Within r²SCAN, YV2Ru2 in I4/mmm, tetragonal is found to have a mean interband ε2 from 800 to 2500 nm of 38.
Within r²SCAN, Ba2IrPtSn4 in Amm2, orthorhombic is found to have a mean interband ε2 from 800 to 2500 nm of 21.
La2Ir3ZnAs4 in P-4m2, tetragonal was studied in r²SCAN, where its mean interband ε2 from 800 to 2500 nm equals 23.
ZrTa2Ga2 in P4/mbm was studied in r²SCAN, where its mean interband ε2 from 800 to 2500 nm equals 25.
Within r²SCAN, D024 TiPd3 in P63/mmc, hexagonal is found to have a mean interband ε2 from 800 to 2500 nm of 30.
Within r²SCAN, Ba2PtAu in P21/m is found to have a mean interband ε2 from 800 to 2500 nm of 6.5.
Cu2Au3Zn4 in Immm, orthorhombic was studied in r²SCAN, where its mean interband ε2 from 800 to 2500 nm equals 40.
Within r²SCAN, TbTiGe in I4/mmm is found to have a mean interband ε2 from 800 to 2500 nm of 19.
FePd2 in Immm, orthorhombic was studied in r²SCAN, where its mean interband ε2 from 800 to 2500 nm equals 25.
SrAu10Zn2 in Fmmm, orthorhombic was studied in r²SCAN, where its mean interband ε2 from 800 to 2500 nm equals 52.
Pd4CuSn in C2/m was studied in r²SCAN, where its mean interband ε2 from 800 to 2500 nm equals 30.
Within r²SCAN, Ag2Au4Zn5 in P2/m, monoclinic is found to have a mean interband ε2 from 800 to 2500 nm of 57.